Computed values

TiTeSe (space group P2₁/m, monoclinic)
functional: r2SCAN+D4
formation energy: -1.07 eV per atom

ζ-Nb₂O₅, non-spin-polarized
functional: PBE
formation energy: -2.65 eV per atom
lab value: Nb2O5 (phase not stated): formation enthalpy -1901 kJ/mol (298 K)